Simulation summary

- CsKPt2O4 in Amm2, (010) surface, 12.7 Å film: HSE06 calculated band gap 0.00 eV
- TiCoNi2Al2 in Cmmm, (010) surface, 12.4 Å film: GGA-PBEsol calculated band gap 0.00 eV